DFT results

With rev-vdW-DF2, we obtain for ScNbPt2Sn2(100) (Pmn21) (d_slab = 6.6 Å) a work function of 4.4 eV.
With HSE12s, we obtain for Ni3Al(100) (Pmmn) (d_slab = 6.1 Å) a work function of 4.9 eV.
With DFT-PBEsol, we obtain for a film with its surfaces parallel to the (100) planes of MnAl (slab thickness of about 8 Å, indexed in the ordered cell, Al atoms nearest the surface replaced with Ga) a work function of 4.7 eV.
Calculations on the (001) surface of Sc2Ti2CBi2 (I4/mmm) (14.9 Å film) with DFT-PBEsol yield a work function of 3.2 eV.
With DFT-r2SCAN, we obtain for TaMoSi(10-10) (P-62m) (d_slab = 6.0 Å) a work function of 4.6 eV.
With DFT-r2SCAN, we obtain for AgZnTe2(110) (I-42d) (d_slab = 4.4 Å) a work function of 5.7 eV.
Calculations on Au6Ag2Zn3(100) (C2/m) (d_slab = 4.6 Å) with SG4 yield a work function of 4.6 eV.
Calculations on InAuCuBi(11-20) (P3m1) (d_slab = 8.7 Å) with DFT-PBEsol yield a work function of 4.4 eV.
With DFT-r2SCAN, we obtain for Ca2RuSi2(010) (C2/m) (d_slab = 8.5 Å) a work function of 3.3 eV.
With SOGGA, we obtain for rock salt ScAs(001) (d_slab = 13.5 Å) a work function of 4.3 eV.
With DFT-r2SCAN, we obtain for Y2Sc2Ge2N(100) (I4/mmm) (d_slab = 4.3 Å) a work function of 2.7 eV.
With PBEsol+SOC, we obtain for RhNi3(0001) (P63/mmc) (d_slab = 4.1 Å) a work function of 5.2 eV.
Calculations on the (100) surface of MnNi5 (Cmmm) (3.5 Å film) with DFT-HSE06 yield a work function of 4.3 eV.
Calculations on TaFeGe(11-20) (P63mc) (d_slab = 4.1 Å) with DFT-PBEsol yield a work function of 4.6 eV.
Calculations on a sheet of MnNiSTe (R3m) (1 layer) with DFT-r2SCAN (remark: doubtful) yield a work function of 4.8 eV.
Calculations on Zn2In3(100) (P4/mbm) (d_slab = 10.8 Å) with DFT-HSE06 yield a work function of 4.1 eV.
Calculations on Pd2NiGe4(10-11) (R-3m) (d_slab = 9.9 Å) with DFT-r2SCAN yield a work function of 4.7 eV.
Calculations on Hf2NiAg3(110) (P4mm) (d_slab = 9.7 Å) with AM05 yield a work function of 4.1 eV.
Calculations on a film with its surfaces parallel to the (001) planes of Ni4S (t ≈ 10 Å, outermost Ni atoms replaced with Cu) with DFT-PBEsol yield a work function of 4.4 eV.
With r2SCAN+SOC, we obtain for ScTi3In3(0001) (P63/m) (d_slab = 9.4 Å) a work function of 4.2 eV.
Calculations on MgPd5Zn2(100) (I4/mmm) (d_slab = 4.1 Å) with r2SCAN+D3(BJ)+SOC yield a work function of 4.5 eV.
Calculations on Ca3Mg4Sc(110) (P4/mmm) (d_slab = 8.0 Å) with MS-B86bl yield a work function of 3.1 eV.
With HSE06+D3(BJ), we obtain for an ultrathin sheet of TaPdTe2 (P21/c) (number of layers: 2) a work function of 4.5 eV.
With DFT-r2SCAN, we obtain for WGeAs(010) (C2/m) (d_slab = 4.9 Å) a work function of 4.7 eV.